H_i in a-InGaZnO4, 168-atom sample no. 8 by HSE06 (relaxed in HSE06) + transition-state theory with r2SCAN prefactors (remark: a learned potential made the glass; the activation energy is too high, to judge by measurements; corrected for the glass's own relaxation) → E_a from an Arrhenius fit of the defect diffusivity over 100–400 °C, charge state +1 1.28 eV, log10 of the diffusion pre-exponential factor D_0 in cm²/s, charge state +1, 100 to 400 °C -2.0